First-principles data

Calculations on Na₃NbS₄ (I-43m) with r2SCAN+D3 yield a density of 2.74 g/cm³ and an energy above competing phases of 30 meV/atom.
With r²SCAN, we obtain for SrCaZr₂O₆ (Pmc2₁) a static permittivity of 35.7.
Calculations on Li₂PtH₄ (I4/mmm) with r2SCAN+rVV10 yield a shear modulus of 16.2 GPa and a Young's modulus of 42.4 GPa.
Calculations on Zn₃ScGaO₆ (R3m) with r²SCAN yield an energy of formation of -2.24 eV per atom.
With PET-MAD scaled to r2SCAN, in a cluster expansion on structures that the potential relaxed and DFT didn't, we obtain for HfSiS (P4/nmm) (pair: S Si) (remark: or higher) a disordering temperature by a learned potential's cluster expansion, scaled to DFT of 4000 K and a temperature of full disorder by a learned potential's cluster expansion, scaled to DFT of 4000 K.
With r²SCAN, we obtain for HgSCN (Pnnm) (remark: without LO-TO splitting) a top optical phonon of 2131 cm⁻¹.
With r2SCAN, for the best-conducting or the mean polarisation, we obtain for TiVC (R3m) an energy of the lowest plasmon for the best-conducting or the mean polarisation of 14.90 eV.
With DD-r2SCANH with spin-orbit coupling, we obtain for Rb₂KNaO₂ (Ibam) an excess of the least direct gap over the band gap by DD-r2SCANH of 0.00 eV.
Calculations on Cu3Ga3SiSe8 (P-4) with r²SCAN yield a calculated band gap of 1.21 eV.
Calculations on KPtAs (P2₁3) with r2SCAN, intrinsic part, bands filled at 300 K yield a spin Hall conductivity in r2SCAN of 305 ħ/e S/cm and a spin Hall conductivity in r2SCAN with the spin along its own flow of 24 ħ/e S/cm.
With GGA-PBEsol, we obtain for TiGePo (P4/nmm) a resistivity at 300 K of 22.0 μΩ cm.
With r2SCAN+U, we obtain for Ca₂MgMoO₆ (P2₁/c) a bulk modulus of 149 GPa.